DFT results

- reaction Mo((CH3)3CN)2(N(CH3)2)2* → Mo((CH3)3CN)2(N(CH3)2)* + N(CH3)2* on Mo(321) precovered with 9.0 NH per nm², periodic surface cell of 1.67 square nanometres: optB88-vdW//rev-vdW-DF2 (remark: the same calculation in rev-vdW-DF2 missed its lab check on clean surfaces' barriers; the layer rearranges into a higher form than its reference, and a lower one may exist; the search may have missed a lower arrangement of the layer; any barrier to entering the layer is left out) apparent activation barrier, referenced to the gas-phase reactant -2.04 eV
- reaction Si3H8* → SiH3SiH2* + SiH3* on Ru/Si-terminated CsCl-type RuSi(110) precovered with 7.2 Cl per nm², periodic surface cell of 0.97 square nanometres: rev-vdW-DF2 (remark: this method missed its lab check on clean surfaces' barriers; the surface itself rearranges; the layer rearranges into a higher form than its reference, and a lower one may exist; any barrier to entering the layer is left out; only an estimate, as no saddle converged) apparent activation barrier, referenced to the gas-phase reactant -1.50 eV
- reaction Al(dmap)(CH3)2* → Al(CH3)2* + dmap* on Ni(111), dmap: 1-dimethylamino-2-propoxide: optB88-vdW//rev-vdW-DF2 (remark: the same calculation in rev-vdW-DF2 missed its lab check; only an estimate, as no saddle converged; further bonds break past the saddle) apparent activation barrier, referenced to the gas-phase reactant -0.12 eV
- CH3CH2I* dissociation to CH2CH2I* and H* on the Ir(111) surface at a Cp precoverage of 1.9 nm⁻², periodic surface cell of 1.61 square nanometres: r²SCAN+rVV10//rev-vdW-DF2 (remark: the same calculation in rev-vdW-DF2 missed its lab check on clean surfaces' barriers; the layer has a lower arrangement that the search missed; any barrier to entering the layer is left out; further bonds break past the saddle) apparent activation barrier, referenced to the gas-phase reactant -0.86 eV